Task: estimate the PBEsol result for P substituting for C in Ti2C (I41/amd) (1 in 8).
Answer: energy of substitution 0.71 eV

Q: What does HSE06 give for an aluminum-on-zinc substitution in Zn<sub>2</sub>AuBaSi (I4mm) (1 out of 10)?
A: The energy of substitution is -0.28 eV.